First-principles data

| crystal | space group | case | theory | remark | result |
|---|---|---|---|---|---|
| TaNbAl6 | Cmmm | - | OFR2 | doubtful: it includes the strain energy of another functional's geometry | formation energy -0.40 eV per atom |
| MgCdTe2 | Amm2 | uniaxial [010] strain of +1% | HSE | - | calculated smallest direct gap 2.174 eV; median energy of the optical transitions 5.564 eV; energy relative to the unstrained cell 0.218 meV/atom; uniaxial stress, positive in tension 0.237 GPa |
| CrPt6Bi | P4/mmm | - | GGA-PBEsol | - | magnetic moment 0.43 μB per atom |
| Mg4CdBeS6 | P2/m | - | MACE-MPA-0 (machine-learned potential) | - | formation energy -1.06 eV per atom |
| CdI2-type zirconium ditelluride | - | uniaxially strained by +2% along [11-20], zero transverse strain | rev-vdW-DF2 | - | density of states within about 0.2 eV of the Fermi level 0.320 states/eV per atom; mean Fermi velocity 4.444 10⁵ m/s; energy relative to the unstrained cell 2.482 meV/atom; uniaxial stress, positive in tension 1.418 GPa |
| Pt8SeS7 | P1 | uniaxial [010] strain of -0.8% | GFN1-xTB (tight binding) | - | energy relative to the unstrained cell 0.158 meV/atom; uniaxial stress, positive in tension -0.311 GPa |
| Zr4Ga3Al | Pmm2 | - | GGA-PBEsol | without LO-TO splitting | highest zone-center phonon 364 cm⁻¹ |
| NiPt6In | P4/mmm | +2% isotropic strain within the (100) plane | r²SCAN | - | volume 15.4 Å³ per atom |
| Mn5Fe2Ni7 | P4/mmm | - | r²SCAN | - | volume 12.2 Å³ per atom |
| Hg2Cd3Se4Te | Imm2 | +2% biaxial strain in the (100) plane | GGA-PBEsol | doubtful: it relaxed to a cell whose proportions differ from the given one's by over 8% | volume 30.3 Å³ per atom |
| RhSbSe4 | C2/m | - | HSE | - | calculated smallest direct gap 0.552 eV |
| InB7P6As2 | P3m1 | +0.8% isotropic strain within the (0001) plane | rev-vdW-DF2 | - | volume 14.0 Å³ per atom |
| zinc molybdate | Cmcm | - | r²SCAN | - | hole mass (harmonic mean over directions) 1.892 m_e |
| Ta4V5 | P-3m1 | constrained to the Ta4Nb5 lattice | HSE | - | calculated band gap 0.00 eV |
| PtCo2CuAl4 | R-3m | - | LAK | - | density of states within about 0.2 eV of the Fermi level 0.271 states/eV per atom |
| Ba3OS2 | P-3m1 | P3m1 ordering, 33% unlike pairs | RPA@r²SCAN | - | energy relative to the P-3m1 order with 33% unlike pairs -2.026 meV/atom |
| WMo2Co | R-3m | - | r²SCAN | - | volume 14.9 Å³ per atom |
| Mo2Ir3Co3 | Pm | - | AM05 | - | density of states within about 0.2 eV of the Fermi level 0.941 states/eV per atom; spin polarisation near the Fermi level 5.76 %; largest spin moment on one atom 0.353 μB |
| Ti5Pt4NiGe5 | R3m | - | r²SCAN | - | lattice constant a 4.165 Å; lattice constant c 51.05 Å; density 9.366 g/cm³; mean distance to the nearest neighbour 2.524 Å; shortest distance from Ni to its first shell of neighbours 2.407 Å; longest distance from Ni to its first shell of neighbours 2.520 Å |
| BeZnHg3Te5 | Pm | - | r²SCAN | - | calculated band gap 0.32 eV |
| Fe7InN2 | P4/mmm | - | N12-SX | - | magnetic moment 1.38 μB per atom |
| Ag2TeCl6 | R-3 | -1% isotropic strain within the (11-20) plane | r²SCAN+D3(BJ) | doubtful | longest distance from Cl to its first shell of neighbours 2.949 Å |
| LuScCu2O2Se2 | P4mm | P = 5 GPa | GGA-PBEsol | - | calculated band gap 1.40 eV |
| C34H28N4 | C2/m | P = 3 GPa | r²SCANh | - | calculated smallest direct gap 1.561 eV |
| YV2Al4 | I4/mmm | - | GGA-PBEsol | - | calculated band gap 0.00 eV |
| HgInTeI | P3m1 | - | DFT-LDA | - | volume 34.4 Å³ per atom |
| PdAgZnAl | F-43m | - | r²SCAN+SOC | - | formation energy -0.40 eV per atom |
| ScNbCoSi2 | C2/m | - | N12 | - | calculated band gap 0.00 eV |
| PbFe4As10O22 | P-1 | +1% isotropic strain within the (001) plane | HSE | not the ground state | magnetic moment 0.54 μB per atom |
| Hf2Nb2B3 | C2/m | (001) biaxial strain, ε∥ = +2%, ε⊥ = 0 | optPBE-vdW | - | density of states within about 0.2 eV of the Fermi level 0.484 states/eV per atom |
| AgAlHBr3 | P1 | - | r²SCAN | - | density 3.539 g/cm³; mean distance to the nearest neighbour 2.006 Å; lattice constant a 5.735 Å; lattice constant b 6.274 Å; lattice constant c 6.333 Å; mean distance from the H site to its first shell of neighbours 1.655 Å |
| Ta7Fe | Im-3m | - | r²SCAN | - | volume 17.0 Å³ per atom |